| crystal | space group | theory | density of states within about 0.4 eV of the Fermi level [states/eV per atom] | spin polarisation near the Fermi level [%] | largest spin moment on one atom [μB] | experiment |
|---|---|---|---|---|---|---|
| L10 NiFe | P4/mmm | r2SCAN+rVV10 | 0.602 | -57.52 | 2.946 | Fe0.5Ni0.5 (alloy, Fm-3m): ordered moment = 2.6 μB (for Fe, neutron diffraction and magnetometry) |